DFT results

When a (010)-oriented slab of Al2Cu (~8 Å slab cut parallel to the {110} planes of the cubic parent structure) is calculated with DFT (r2SCAN), the vacuum work function is 4.31 eV.
When a 2D sheet of CrSb3S8 (space group R-3m) (2L) is calculated with DFT (r2SCAN), the vacuum work function is 5.49 eV.
We ran hybrid DFT (HSE06) on a (110) film of TiNbVIr (about 13 Å thick, with Pt for the outermost Ir) and found that its vacuum work function is 4.40 eV.
When the (11-20) surface of RbPdF6 (space group R-3m) (11.6 Å film) is calculated with DFT (r2SCAN), the vacuum work function is 9.12 eV.
When the (10-10) facet of BaPdAg2In4 (space group R-3m) (t_film = 5.4 Å) is calculated with optPBE-vdW, the vacuum work function is 3.73 eV.
When the (001) facet of PtCuZn3 (space group C2/c) (t_film = 4.3 Å) is calculated with DFT (PBEsol), the vacuum work function is 4.65 eV.
When the (11-20) facet of CrIr (space group P-6m2) (t_film = 12.0 Å) is calculated with DFT-LDA, the vacuum work function is 4.98 eV.
When the (10-10) facet of DyAgSn (space group P63mc) (t_film = 4.1 Å) is calculated with SCAN+rVV10, the vacuum work function is 4.10 eV.
We ran r2SCAN+SOC on the (110) facet of YScCu2 (space group P4/mmm) (t_film = 7.0 Å) and found that its vacuum work function is 3.30 eV.
We ran r2SCAN+rVV10 on the (110) facet of Hf3Mn2Pd (space group P4/mmm) (t_film = 4.5 Å) and found that its vacuum work function is 4.16 eV.
We ran DFT (PBEsol) on the (11-20) facet of AgAl7 (space group R-3m) (t_film = 5.7 Å) and found that its vacuum work function is 4.25 eV.
When the (101) facet of Au2Cu3 (space group I4/mmm) (t_film = 9.0 Å) is calculated with rMS-RPBEl, the vacuum work function is 4.50 eV.
We ran hybrid DFT (HSE06) on the (110) facet of Hf3ZrRh2 (space group P4/mmm) (t_film = 6.9 Å) and found that its vacuum work function is 3.91 eV.
When the (100) facet of U2Ir2Sn (space group P4/mbm) (t_film = 11.4 Å) is calculated with DFT (PBEsol), the vacuum work function is 3.29 eV.
We ran hybrid DFT (HSE06) on a substitutional bromine impurity at the selenium site (site 1 of 8) in a sheet of HfTa2TiSe8 (1 of 32 replaced) and found that its vacuum work function is 5.22 eV.
When the (110) facet of Sc4PdGa3 (space group P4/mmm) (t_film = 9.4 Å) is calculated with hybrid DFT (HSE06) (remark: doubtful: the k-mesh, or the interpolation on it, may be too coarse), the vacuum work function is 3.88 eV.
We ran r2SCAN+D3(BJ)-ATM on the (110) facet of LiScIrSb (space group F-43m) (t_film = 4.5 Å) and found that its vacuum work function is 2.56 eV.
We ran DFT-LDA on the (10-10) facet of D019 trititanium aluminide (t_film = 4.9 Å) and found that its vacuum work function is 3.63 eV.
When the (010) facet of Ti4TaMn (space group C2/m) (t_film = 6.6 Å) is calculated with DFT (PBEsol), the vacuum work function is 4.53 eV.
We ran optB88-vdW on the (101) facet of Ta2Mo3 (space group P4/mmm) (t_film = 12.5 Å) and found that its vacuum work function is 3.60 eV.
We ran hybrid DFT (HSE06) on the (100) facet of CaCoPdGe2 (space group I-4m2) (t_film = 8.1 Å) (remark: doubtful) and found that its vacuum work function is 3.96 eV.
When the (110) facet of BaAu2InSn (space group P4/nmm) (t_film = 4.9 Å) is calculated with r2SCAN+SOC, the vacuum work function is 3.43 eV.
When the (001) facet of Ta10W (space group C2/m) (t_film = 6.2 Å) is calculated with BEEF-vdW, the vacuum work function is 4.01 eV.
When a (100)-oriented slab of platinum monoboride (thickness: approx. 8 Å) is calculated with DFT (PBEsol), the vacuum work function is 5.20 eV.